Calculated properties

* SnGe3Si2N8 (Imm2, #44), Al_Si, 1 in 4: PBE+D3(BJ) (remark: doubtful) net spin magnetic moment per cell 0.313 μ_B, largest single-site spin moment (m_max) 0.036 μ_B
* ScAlO3 (R3c), Cd substituting for Al, 1 in 8: DFT-LDA net spin magnetic moment per cell 1 μ_B, largest single-site spin moment (m_max) 0.103 μ_B
* BaTiO3 (Pm, #6), v_Ba⁰, 30-atom cell: DFT (PBEsol) (remark: doubtful: the moment doesn't fit the electron count, so bands are partly filled on this k-mesh) net spin magnetic moment per cell 1.227 μ_B, largest single-site spin moment (m_max) 0.124 μ_B
* Na3BiSe4 (I-43m, #217), v_Bi⁰, 32-atom cell: r2SCAN meta-GGA (remark: doubtful) net spin magnetic moment per cell 0.257 μ_B, largest single-site spin moment (m_max) 0.029 μ_B
* TiSi5C6 (P3m1, #156), v_C⁰ (site 1 of 6), 48-atom cell: DFT (PBEsol) (remark: doubtful: the moment doesn't fit the electron count, so bands are partly filled on this k-mesh) net spin magnetic moment per cell 0.654 μ_B, largest single-site spin moment (m_max) 0.165 μ_B
* MoSSe (P-3m1, #164), v_Se⁰, 24-atom cell: PBE+D3(BJ) (remark: doubtful) net spin magnetic moment per cell 0.124 μ_B, largest single-site spin moment (m_max) 0.039 μ_B
* Ge3Si3N8 (R3, #146), C_N (next to 3 Ge), 1 in 16: DFT (PBEsol) net spin magnetic moment per cell 0.999 μ_B, largest single-site spin moment (m_max) 0.365 μ_B
* Al2S3 (Cc, #9), Cl_S (site 3 of 3), 1 in 18: r2SCAN meta-GGA net spin magnetic moment per cell 1 μ_B, largest single-site spin moment (m_max) 0.240 μ_B
* TiPBr (P3m1), Ge substituting for P, 1 in 9: r2SCAN+D3(BJ) net spin magnetic moment per cell 1 μ_B, largest single-site spin moment (m_max) 0.166 μ_B
* K2TaNbO6 (Pm, #6), v_O⁰ (site 1 of 5), 30-atom cell: BLYP (remark: doubtful: the moment doesn't fit the electron count, so bands are partly filled on this k-mesh) net spin magnetic moment per cell 0.691 μ_B, largest single-site spin moment (m_max) 0.190 μ_B
* SiGe (P3m1, #156), v_Si⁰ (site 1 of 6), 48-atom cell: DFT-LDA (remark: doubtful) net spin magnetic moment per cell 0.457 μ_B, largest single-site spin moment (m_max) 0.032 μ_B
* WMo3S8 (P-6m2, #187), W_i⁰, 48-atom cell: rVV10 (remark: doubtful: the moment doesn't fit the electron count, so bands are partly filled on this k-mesh) net spin magnetic moment per cell 1.5 μ_B, largest single-site spin moment (m_max) 0.875 μ_B